Computed values

## monoclinic HfO2 [P21/c], Te on O's site, charge +1, spin 1/2, on the O site with 3 Hf at a mean 2.08 Å, about C1 symmetry, nucleus: O with 3 Hf at 2.05 to 2.16 Å, 3.18 Å from the atom with the most spin
PBEsol on HSE06 geometries results
remark: this charge is never the stable one
isotropic part of the ¹⁷O hyperfine tensor: -7.51 MHz
anisotropic ¹⁷O hyperfine coupling constant b (A∥ = a + 2b): -3.28 MHz
¹⁷O NQCC: -0.79 MHz
net spin within the atom's Voronoi cell: 0.033 electrons

## amorphous SiO2 with 4.1 OH per nm², reaction O-H* + O-Ti(C5Me5)(OMe)2* → (O)2Ti(C5Me5)(OMe)* + MeOH (later ligand exchange; following O-H* + Ti(C5Me5)(OMe)3 → O-Ti(C5Me5)(OMe)2* + MeOH; the grafted Ti is bonded to one O of the surface), 1.45 nm² cell
r²SCAN+rVV10 results
remark: one patch of a glass that a learned potential made
Hirshfeld (stockholder) charge of the reacting Ti atom in the transition structure: 0.91 e